RPA@r2SCAN gives monoclinic ordered Be₂Hf₀.₅Zr₀.₅ (No. 12) a mixing enthalpy with respect to P6/mmm Be₂Hf and P6/mmm Be₂Zr of 0.369 meV/atom.